First-principles data

Within DFT (LDA), Ga substituting for Al in NbNi2Al [P63/mmc] (1 in 8) (remark: doubtful: it includes the strain energy of another functional's geometry) is found to have a substitution energy of 0.3 eV.
P substituting for V in zircon-type ScVO4 [I41/amd] (1 in 6) was studied in DFT-PBEsol, where its substitution energy equals -0.1 eV.
A Ge-on-Si substitution (GeSi) in PtIrSi [F-43m] (1 in 8) was studied in DFT-PBEsol, where its substitution energy equals 1.4 eV.
A Ba-on-Lu substitution (BaLu) in trigonal LuH3 (1 in 6) was studied in vdW-DF-C09 (remark: doubtful: it includes the strain energy of another functional's geometry), where its substitution energy equals 3.5 eV.
A Ti-on-Zr substitution (TiZr) in Zr6C2N [P-31m] (1 in 18) was studied in PET-OMat-S (machine-learned potential), where its substitution energy equals 0.2 eV.
Within optB88-vdW, a Pb-on-Al substitution (PbAl) in AlBa2 [I4/mmm] (1 in 9) (remark: doubtful: it includes the strain energy of another functional's geometry) is found to have a substitution energy of -0.7 eV.
Within OFR2, a Cd-on-Ag substitution (CdAg) in MnCu2AgSe4 [I-42m] (1 in 4) (remark: doubtful: it includes the strain energy of another functional's geometry) is found to have a substitution energy of -1.1 eV.
Within DFT (r2SCAN), a Ba-on-Sr substitution (BaSr) in Pd2LaSrAs2 [P-3m1] (1 in 4) is found to have a substitution energy of 0.1 eV.
A Pb-on-Si substitution (PbSi) in stishovite (SiO2) (1 in 16) was studied in optB86b-vdW (remark: doubtful: it includes the strain energy of another functional's geometry), where its substitution energy equals 8.8 eV.
Within PBEsol+D3(BJ), a Se-on-S substitution (SeS) (2-fold site) in NaBS2 [R-3c] (1 in 24) (remark: doubtful: it includes the strain energy of another functional's geometry) is found to have a substitution energy of 1.0 eV.
A Be-on-Al substitution (BeAl) (next to 4 As) in Al3InAs3Sb [Pm] (1 in 12) was studied in DFT-PBEsol, where its substitution energy equals 1.0 eV.
A Mg-on-Ti substitution (MgTi) in corundum-type Ti2O3 (1 in 16) was studied in DFT (r2SCAN) (remark: doubtful), where its substitution energy equals -0.1 eV.
Within hybrid DFT (HSE06), Ge substituting for As in Sr2As [I4/mmm] (1 in 10) (remark: doubtful: it includes the strain energy of another functional's geometry) is found to have a substitution energy of 1.4 eV.
A Zn-on-Ni substitution (ZnNi) in Al9Ni2Ba [P6/mmm] (1 in 4) was studied in hybrid DFT (HSE06), where its substitution energy equals 3.2 eV.
Within DFT (LDA), a Sc-on-Mg substitution (ScMg) in Pt3MgO6 [Cmmm] (1 in 4) (remark: doubtful: it includes the strain energy of another functional's geometry) is found to have a substitution energy of -1.9 eV.
An Y-on-Ca substitution (YCa) (site 2 of 2) in Pd3CaSi2 [Imm2] (1 in 6) was studied in DFT (r2SCAN), where its substitution energy equals 0.0 eV.